First-principles data

Q: What does HSE06 give for Li$_{2}$ZnHfO$_{4}$ [P2/c]?
A: The calculated E$_{g}$ (direct) is 6.36 eV.

Q: What does r2SCAN+rVV10 give for K3Nb3O6(BO3)2 [P31m]?
A: The calculated E$_{g}$ (direct) is 2.85 eV.

Q: What does VASP (PBEsol) give for 4H-SiC grown at T = 1600 °C with anion share 0.7 and doped with Al to 10^20.05 cm^-3?
A: The log10 of the hole concentration in cm⁻³ is 19.48, the acceptor ionization energy is 0.160 eV and the supersaturation of the dopant is -0.0297 eV.

Task: estimate the G0W0 from r2SCAN result for RuSi4P4 [P1] (start: r²SCAN).
Answer: smallest direct energy gap from single-shot GW with r²SCAN orbitals and eigenvalues 2.40 eV and direct QP gap minus fundamental QP gap (G_0W_0 from r2SCAN) 0.43 eV

Task: estimate the PBEsol result for ZrTcSi [P$\bar{6}$2m].
Answer: volume 15.7 A^3/atom

Q: What does PBE give for CaAl$_{2}$Ge$_{2}$ [P$\bar{3}$m1]?
A: The calculated band gap is 0.00 eV.

Task: estimate the r2SCAN result for Zr$_{5}$Pt$_{3}$ [P6$_{3}$/mcm].
Answer: net spin moment 0.00 μB per atom

Task: estimate the PBE result for Y$_{5}$Si$_{3}$H [P6$_{3}$/mcm] (ISPIN = 1).
Answer: formation energy -0.74 eV/atom

Q: What does r2SCAN+U give for K$_{4}$FeCrO$_{8}$ [Cm]?
A: The volume is 16.6 A^3/atom.

Q: What does r2SCAN give for the (100) surface of Mo3Be [Pm-3n]?
A: The surface energy γ is 3.02 J m-2.

Q: What does r2SCAN give for the (110) surface of LiBO2 [I-42d]?
A: The VBM depth below vacuum is 6.79 eV.

Task: estimate the r2SCAN result for Cs5GdO4 [P21].
Answer: formation energy -1.79 eV/atom

Task: estimate the r2SCAN+D4 result for Li$_{7}$O$_{2}$I$_{3}$ [I4/mmm].
Answer: net spin moment 0.00 μB per atom

Task: estimate the r2SCAN result for CaLaPd$_{6}$ [P4/mmm].
Answer: formation energy -0.67 eV/atom

Q: What does RPBE give for SrPr$_{3}$Ni$_{4}$ [P2$_{1}$/m] (compare: mixture) (remark: 4f levels left out)?
A: The E$_{g}$ (RPBE) is 0.00 eV.

Task: estimate the r2SCAN result for ordered PdGa$_{0.5}$Al$_{0.5}$ [R$\bar{3}$].
Answer: volume 14.5 A^3/atom

Task: estimate the r2SCAN+rVV10 result for TaO$_{2}$F [Pmma] (ISPIN = 1).
Answer: calculated band gap 3.27 eV
Experimentally, TaO2F (Pm-3m) has an optical gap of 4.1 eV (powder, diffuse reflectance).

Q: What does HSE06 give for Ba$_{2}$DyBiO$_{6}$ [Fm$\bar{3}$m] (remark: 4f levels left out)?
A: The calculated E$_{g}$ (direct) is 3.97 eV.

Q: What does VASP (PBE, rigid bands) give for CH3|Ge4|H with 5×10¹² holes per cm²?
A: The Stark shift of the band gap is -17 meV, the V$_{G}$ is 0.655 V and the SiO₂-equivalent thickness of the total gate capacitance is 1.82 nm.

Task: estimate the r2SCAN result for Ni$_{3}$RhAs$_{8}$ [P2/m].
Answer: formation energy -0.34 eV/atom

Task: estimate the HSE (33% exact exchange) defect and phase energies in mass action result for MgTe, doped with 10^17.62 cm⁻³ Li, grown at 1000 °C with anion share 0.95.
Answer: log₁₀ solid solubility (cm⁻³) 21.20 and supersaturation of the dopant -0.745 eV

Q: What does PBEsol give for YRu$_{2}$P$_{2}$ [I4/mmm]?
A: The calculated band gap is 0.00 eV.

Q: What does r2SCAN+rVV10 give for BaSnOI2 [C2/m]?
A: The net spin moment is 0.00 μB per atom.

Q: What does our DFT code (r2SCAN) give for Si co-doped with Ga (10^19.1 cm⁻³) and Sn (10^20 cm⁻³) and grown at 900 °C?
A: The log10 of the hole concentration in cm⁻³ is 19.10, the log₁₀ solid solubility (cm⁻³) is 20.09 and the supersaturation of the dopant is 0.0724 eV.